Within r2SCAN+rVV10, the reaction Ge2H6(g) → GeH3* + GeH3* (dissociative adsorption; GeH3 goes to the Si atom and GeH3 to the As atom) at the two atoms of one dimer (bare Si and bare As) on H-terminated Si(001)-(2×1) except at the reaction site (2.36 nm² surface cell) is found to have a ZPE correction to the activation barrier, relative to the adsorbed state of -0.07 eV, a ZPE(TS) − ZPE(separated reactants) of -0.05 eV, a ZPE shift of the initial-state adsorption energy (before reaction) of 0.02 eV and a ΔZPE of reaction (separated reactants → product) of 0.02 eV. Within HSE06 (partly with r2SCAN force constants) + T-matrix and Boltzmann transport, iron at the gallium position (FeGa) in zinc-blende gallium arsenide (F4̄3m) (neutral defect with 5 unpaired electrons) (remark: the same calculation in r2SCAN missed its lab check; leaves out scattering by the defect's spin or reorientation; the change in the bonds probably reaches beyond the atoms calculated) is found to have a lattice thermal conductivity κL (300 K, 1e17 defects/cm³) of 46.2 W m-1 K-1, a κ_lat(300 K) at a defect concentration of 1×10¹⁸ cm⁻³ of 46.1 W m-1 K-1, a 300 K lattice thermal conductivity at a defect density of 1E19 cm-3 of 45.0 W m-1 K-1, a lattice thermal conductivity κL (300 K, 1e20 defects/cm³) of 37.5 W m-1 K-1 and a κph (T = 300 K, n_def = 1 × 10²¹ cm⁻³) of 19.2 W m-1 K-1. gaseous Hf(NMe2) was studied in PBE0-D3(BJ), where its Hf-N bond distance, center to ligand equals 1.968 angstrom, its IAO net atomic charge on the central hafnium atom equals 0.22 e and its QTAIM atomic charge q(Hf) at the central atom equals 0.55 e. Within r2SCAN+rVV10, the 180° domain wall on (110) in polar orthorhombic (Pca21) HfO₂ (with the tetragonal pattern reversed and the polar layers shifted by half a cell) (remark: not checked against measurements) is found to have a theoretical Eg (of a single domain, on the supercell's k-mesh) of 5.0 eV, a theoretical Eg (with the walls, on the supercell's k-mesh) of 4.3 eV, a VBM position relative to the single-domain VBM of 0.26 eV and a conduction band edge relative to a single domain's of -0.39 eV. Within RPBE, L1₁-ordered CuPt (remark: not checked against measurements) is found to have a λe-ph of 0.160, a λtr along the a axis of 0.173, a transport electron-phonon coupling constant λtr along c of 0.106 and a logarithmic average phonon frequency ω_log of 14.3 meV. Within optB88-vdW//rev-vdW-DF2, the reaction Ti(C6H6)* → Ti(cyclo[CCHCHCHCHCH])* + H* on Si-terminated TiSi(210) (axes b < c < a) (remark: this method puts whole depositions too far uphill) is found to have a ΔrE for separately adsorbed species of 0.06 eV. electron-impact production of Cl⁺ from gaseous GeCl with neutral Ge and 2 free electrons in the final state was studied in B2GP-PLYP-D3(BJ)//ωB97X-D3(BJ) (remark: not checked against measurements; an atom's spin-orbit lowering may be too small), where its thermodynamic threshold energy at 0 K equals 16.92 eV. Within r²SCAN, a freestanding 0.77-nm-thick (100)-oriented thin film of iridium (Fm3̄m) (4 atomic planes, ordered array of 6.7 F adatoms per nm² on the upper surface) (remark: not checked against measurements) is found to have an energy of adsorption per fluorine atom from 1/2 F₂, negative when bound, neglecting zero-point vibrations of -2.89 eV. The reaction Ga(hfac)* + F* + Hhfac(g) → Ga(hfac)2* + HF(g) at a top Ga atom (originally bonded to 3 F and 2 O) on fluorinated β-Ga₂O₃(010) with 11.6 F/nm² (1.37 nm² surface cell) was studied in ωB97M-V//r2SCAN+rVV10 (remark: not checked against measurements; a state may be metastable; the surface is metastable, as it has a lower form), where its reaction energy of ligand uptake equals 0.31 eV. Within HSE06 on r2SCAN geometries, an O atom (bonded to 2 In and 1 Ga; to 1 In and 2 Ga without the defect; 3.35 Å from the defect) at an O vacancy (charge +2; the missing O was bonded to 1 In and 2 Ga; nearest metals In at 2.1 Å, Ga at 2.2 Å, Ga at 2.3 Å, Ga at 2.7 Å and Ga at 3.2 Å) in a-In-Ga-O (cation ratio In:Ga = 1:1) (remark: such values missed their lab check; a learned potential made the glass; includes a lasting rearrangement of the glass) is found to have a C_Q (e²qQ/h) of ¹⁷O of 4.14 MHz. the gas-phase dissociative ionization e⁻ + SnH2(iPr) → SnH2 + iPr⁺ + 2 e⁻ was studied in PBE0-D3(BJ)//ωB97X-D3(BJ) (remark: not checked against measurements), where its thermodynamic threshold energy at 0 K equals 8.77 eV. Within ωB97M-V//ωB97X-D3(BJ), the gas-phase dissociation iPr-fmd⁻ → (CH3)2CHNCNCH(CH3)2 + H⁻ (parent molecule: the neutral radical of the N,N'-diisopropylformamidinato ligand) (remark: not checked against measurements) is found to have a fragmentation energy at 0 K of 2.66 eV. A freestanding 0.62-nm-thick (111)-oriented thin film of nickel disilicide (Fm3̄m) (6-atomic-layer slab, both surfaces Si-terminated, unrelaxed spacing of 0.78 Å to the subsurface Ni layer, ordered H adlayer (8 atoms/nm²) on the top surface, T = 300 K, transport along [12̄1]) was studied in PBEsol on rescaled r2SCAN geometries (remark: not checked against measurements), where its ballistic conductance per unit width for a Fermi level shift of -0.2 eV equals 6.35 G₀/nm, its ballistic conductance per unit width for a Fermi level shift of -0.1 eV equals 6.13 G₀/nm, its ballistic conductance per unit width for a Fermi level shift of +0.1 eV equals 3.66 G₀/nm and its ballistic conductance per unit width for a Fermi level shift of +0.2 eV equals 3.22 G₀/nm. gaseous Ir(OAc) (name: (acetato)iridium) was studied in r2SCAN-D4//ωB97X-D3(BJ) (remark: not checked against measurements; a ground state's spin is unsure), where its adiabatic ionisation potential (AIP) equals 7.63 eV, its EA_v equals 1.36 eV, its adiabatic electron affinity (rearranged anion) equals 1.89 eV and its vertical detachment energy of the isomerized anion equals 2.21 eV. Within r2SCAN with semicore states, an O atom (bonded to 2 In and 1 Zn at 2.00 to 2.14 Å) in amorphous In-Zn oxide (In:Zn = 1:1) (defect-free, quenched sample 4) (remark: such values missed their lab check; a learned potential made the glass) is found to have a C_Q (e²qQ/h) of ¹⁷O of 4.74 MHz. Within r2SCAN + SOC + Boltzmann transport with a constant mean free path, Ga₈Ir₃Lu₃ (Immm) (relaxed using the r2SCAN functional, a the shortest axis and c the longest) (remark: the same calculation in r2SCAN missed its lab check; the mean Hall coefficient's sign depends on the scattering that is assumed; so anisotropic that a polycrystal's value can lie far from the mean) is found to have an ordinary RH (B ∥ a, B → 0, 295 K) of -7.91 ×10⁻¹⁰ m³/C, a weak-field ordinary Hall coefficient at 295 K with the magnetic field along the b axis of 4.13 ×10⁻¹⁰ m³/C, an ordinary Hall resistivity per unit field ρH/B at 295 K for weak B along c (negative for electron-like conduction) of 1.19 ×10⁻¹⁰ m³/C and an ordinary RH at 295 K (low-field limit, directional average, negative if electron-like) of -0.862 ×10⁻¹⁰ m³/C. nitrogen incorporated in place of oxygen in an amorphous In-Zn-O network (In-to-Zn ratio of 1 to 2) (oxygen site, original nearest neighbors: Zn 1.88 Å, In 2.03 Å, In 2.05 Å) was studied in r²SCAN (remark: a learned potential made the glass; not checked against measurements, and a related check on crystals missed; a single hole may be bound too weakly; one site in one model), where its effective correlation energy U_eff equals 0.29 eV. C on Al's site next to a vacancy of Al in α-Al2O3 (R-3c) (charge -2, C3 symmetry, local vibrational mode: the highest of 2, 2-fold degenerate) was studied in PBEsol at r2SCAN's lattice (remark: its lab check passed, but had no case like this), where its harmonic wavenumber ν̃ equals 1471 cm^-1. Within optB88-vdW//r2SCAN+rVV10, the reaction MoO2Cl2 → MoO2Cl2* (between the inhibitors) at a full inhibitor layer of 1-hexyne (bound by BuCCH → C6H9* + ½ H2; 5.9 per nm²), less one molecule per cell, on bare (110) face of molybdenum (1.54 nm² supercell) (remark: not checked against measurements) is found to have an adsorbed-product state energy with respect to the isolated reactants of -2.47 eV. A Zn atom (neighbours O at 1.91, 1.96, 1.99 and 2.03 Å; nearest metal Zn at 2.91 Å) in amorphous InGaZnO4 (cooled at 270 K/ps) (defect-free, quenched sample 2) was studied in r²SCAN (remark: not checked against measurements; a learned potential made the glass), where its initial-state contribution to the Zn 1s binding energy shift from the average over Zn atoms in the defect-free film equals -0.06 eV. Within rev-vdW-DF2, the reaction Al(acac)* → Al* + acac* on Al-terminated θ-CuAl2(001) (acac: acetylacetonate) (remark: this method puts whole depositions too far uphill; the surface itself rearranges) is found to have a ΔrE for separately adsorbed species of -0.39 eV. Within optB88-vdW//rev-vdW-DF2, the reaction CCHC* → CHC* + C* on Ru(0001) precovered with 3.9 CN per nm² (1.02 nm² cell) (remark: the same calculation in rev-vdW-DF2 missed its lab check on clean surfaces' barriers) is found to have an ETS − E(separately adsorbed products) of 0.85 eV and a difference in gas-referenced transition-state energy between the covered and clean surfaces (covered − clean) of 0.60 eV. Within r2SCAN + T-matrix and Boltzmann transport, a substitutional rhodium impurity (RhSi) in diamond cubic silicon (Fd3̄m) (q = +1, defect density 1×10²⁰ cm⁻³, without phonon-carrier scattering) (remark: this method missed its lab check on dopants that give free carriers) is found to have a phonon thermal conductivity at 300 K with mean free paths limited to 20 nm by boundary scattering of 13.4 W m-1 K-1, a phonon thermal conductivity at 300 K with mean free paths limited to 100 nm by boundary scattering of 25.7 W m-1 K-1 and a phonon thermal conductivity at 300 K with mean free paths limited to 1000 nm by boundary scattering of 39.8 W m-1 K-1. The reaction Si-H + NH3 → Si-NH2 + H2 of one molecule with one Si-H bond in amorphous SiCN:H dielectric whose H atomic fraction is 39% (represented by Si₃₆N₂₂C₂₈H₅₄) (cleavage of one typical 1.49 Å bond between the attacked Si (bonded to 1 H, 3 C) and H (bonded to 1 Si)) was studied in rev-vdW-DF2 on r2SCAN+rVV10 geometries (remark: the same calculation in r2SCAN+rVV10 missed its lab check on reaction energies; the glass is a bond-switching model), where its net reaction energy (zero at infinitely separated molecule and glass, byproduct evolved as free gas, exothermic negative) equals -0.43 eV.